Calculated properties

According to r2SCAN+rVV10, orthorhombic OsSbTe (space group Pbca) has a K$_{0}$ of 132 GPa.
According to r2SCAN, tetragonal CsAgS (space group P4/nmm) has a K$_{0}$ of 24 GPa.